Calculated properties

The neutral V_Al defect (6-fold site) in theta-Al2O3 (C2/m) (Al-rich limit, 30-atom supercell) was studied in PBE, where its defect formation energy equals 12.17 eV.
Within PET-OMat-S+D3(BJ) (machine-learned potential), the neutral V_Ag defect in chalcopyrite AgGaS2 (relative to the pure elements, supercell of 32 atoms) is found to have a defect formation energy of 0.56 eV.
Within PBE, the neutral V_Ga defect in a sheet of GaSe (Ga-rich limit, 36-atom supercell) is found to have a defect formation energy of 2.87 eV.
Within LDA+SOC, a neutral Te vacancy (site 2 of 2) in SnGe2SeTe2 (Cm) (24-atom cell, from the pure elements) (remark: doubtful: it includes the strain energy of another functional's geometry) is found to have a defect formation energy of 2.40 eV.
The neutral V_Ti defect in TiCrC2 (R-3m) (relative to the pure elements, supercell of 28 atoms) was studied in r2SCAN (remark: doubtful: it includes the strain energy of another functional's geometry), where its defect formation energy equals 5.37 eV.
Within optB88-vdW, the neutral O_i defect in Ba2OS (R-3m) (relative to the pure elements, supercell of 28 atoms) (remark: doubtful: it includes the strain energy of another functional's geometry) is found to have a defect formation energy of -1.02 eV.
A neutral O interstitial in Rh (Fm-3m) (27-atom cell, from the pure elements) was studied in MACE-MPA-0 (machine-learned potential), where its defect formation energy equals 1.86 eV.
The neutral V_Te defect (site 2 of 2) in Cd2SeTe (R3m) (relative to the pure elements, supercell of 32 atoms) was studied in PBE, where its defect formation energy equals 2.27 eV.